an extra Ir atom in amorphous TiSi2O6, charge +2, mean over cells' lowest sites; DFT (r2SCAN) (remark: a learned potential made the glass); QB(Ir): 1.04 e; total magnetic moment: 1 μ_B
an extra Ir atom in organosilicate glass (SiCOH) with CH2 as a quarter of its bridges, charge 0, mean over cells; DFT (r2SCAN) (remark: the glass is a bond-switching model; a saddle is unconfirmed); Ir Bader charge, transition-state configuration of migration: -0.45 e; total magnetic moment at the transition state of migration: 1 μ_B; distance from Ir to its nearest atom at the transition state of migration: 2.07 Å; saddle-point strain energy of the amorphous network during migration: 3.36 eV
Mo₃Si (molybdenum silicide) (space group Pm3̄n, #223), vacancy-mediated migration of iridium, on Mo's site, paired with a vacancy of Mo; DFT (r2SCAN); Q_Bader(Ir), lowest-energy state: -1.04 e; magnetic moment of the iridium atom in the minimum-energy configuration: 0 μ_B; ΔV_rel (ground state): -7.7 Å^3; nearest iridium-silicon separation in the lowest-energy state: 2.54 Å; nearest iridium-molybdenum separation in the lowest-energy state: 2.61 Å
RuSi (space group Pm-3m), added Ir atom, having taken the site of one Ru, which it pushed off; DFT (r2SCAN); net Bader charge of iridium: -1.50 e; local magnetic moment on Ir: 0 μ_B; relaxation volume ΔV_rel: 29.1 Å^3; nearest Ir–Si separation: 2.39 Å; nearest Ir–Ru separation: 2.53 Å
Ta₄N₃ (tantalum nitride) (space group I4/mmm, #139), Ir_N, vacancy-ordered rock-salt structure, the lowest of the inequivalent sites; DFT (r2SCAN); net Bader charge of iridium: -1.87 e; local magnetic moment on Ir: 0 μ_B; relaxation volume ΔV_rel: 17.0 Å^3; nearest Ir–Ta separation: 2.40 Å; nearest Ir–N separation: 3.12 Å